Simulation summary

Compound & Case & Theory & Remark & Result \\
\hline
a-Al$_2$O$_3$ functionalized with OH at 7.2 groups/nm² & surface Al atom (bonded to 5 O, and to O of the adsorbate; 2.1 Å below the adsorbate-free surface's top heavy atom) beside intact adsorbed CoCp(CO)2, adsorbed at an areal density of 0.90/nm² & PBEsol ΔSCF on r2SCAN+rVV10 geometries & its lab check passed, but had no case like this; one small patch, and a learned potential made the glass; the surface is metastable, as it has a lower form; its calibration, in a metal, may not carry over & core-level Al 2p3/2 binding energy (from the vacuum level of the adsorbate-free surface, calibrated to one measured line) 79.71 eV \\
adsorbate-free Al (111) facet & surface Al atom (bonded to 6 Al, and to Cl of the adsorbate; 0.4 Å above the adsorbate-free surface's top heavy atom) beside reacted SiCl4 (split into Cl3Si (on Al) and Cl (on Al)), adsorbed at an areal density of 0.91/nm² & PBEsol ΔSCF on r2SCAN+rVV10 geometries & its lab check passed, but had no case like this; other products may be lower & core-level Al 2p3/2 binding energy (from the Fermi level, calibrated to one measured line) 73.02 eV; core-level Al 2p3/2 binding-energy shift (relative to the substrate's own line) 0.38 eV \\
bare NiAl(110) & surface Al atom (bonded to 6 Ni and 3 Al, and to F of the adsorbate; 0.2 Å above the adsorbate-free surface's top heavy atom; one of 4 alike) beside intact adsorbed WF6, coverage 1.08 per nm² & RPBE ΔSCF on r2SCAN+rVV10 geometries & its lab check passed, but had no case like this; partly dissociated, with a bond stretched by over 18%; may be in another magnetic state; its calibration, in a metal, may not carry over; at best metastable, as a reacted form is lower & core-level Al 2p3/2 binding energy (from the Fermi level, calibrated to one measured line) 72.94 eV \\
bare AlN(10-10) surface & surface Al atom (bonded to 3 N, and to Cl of the adsorbate; 0.1 Å below the adsorbate-free surface's top heavy atom) beside reacted SiH2Cl2 (split into ClH2Si (on Al and N) and Cl (on Al)), adsorbed at an areal density of 1.08/nm² & HSE06 ΔSCF on r2SCAN+rVV10 geometries & its lab check passed, but had no case like this; its calibration, in a metal, may not carry over; other products may be lower & core-level Al 2p3/2 binding energy (from the vacuum level of the adsorbate-free surface, calibrated to one measured line) 77.90 eV \\
bare RuAl(110) surface & surface Al atom (bonded to 6 Ru and 3 Al, and to Cl of the adsorbate; level with the adsorbate-free surface's top heavy atom; one of 3 alike) beside reacted SiMeCl3 (split into CH3Si (on Al and Ru) and 3 × Cl (on Al and Ru)), adsorbed at an areal density of 1.00/nm² & PBEsol ΔSCF on r2SCAN+rVV10 geometries & its lab check passed, but had no case like this; its calibration, in a metal, may not carry over; other products may be lower & core-level Al 2p3/2 binding energy (from the Fermi level, calibrated to one measured line) 72.28 eV \\
CH$_3$-terminated amorphous SiO$_2$ (4.1 Si-CH$_3$ nm⁻²) & Al atom (bonded to 3 Cl, and to O of the surface) of intact adsorbed AlCl3, adsorbed at an areal density of 0.69/nm² & HSE06 ΔSCF on r2SCAN+rVV10 geometries & its lab check passed, but had no case like this; one small patch, and a learned potential made the glass; its calibration, in a metal, may not carry over & core-level Al 2p3/2 binding energy (from the vacuum level of the adsorbate-free surface, calibrated to one measured line) 80.08 eV \\